compound; space group; functional; result
monoclinic PbHgGe4Se4Te2; Cm, #8; GGA-PBEsol; "average bond length from Pb to its 6 closest atoms 3.085 angstrom; average bond length from Hg to its 6 closest atoms 3.008 angstrom"
monoclinic Pb3GeSn8S8Te2Se2; Cm, #8; r²SCAN; "average bond length from Pb to its 6 closest atoms 3.071 angstrom; average bond length from Ge to its 6 closest atoms 2.944 angstrom"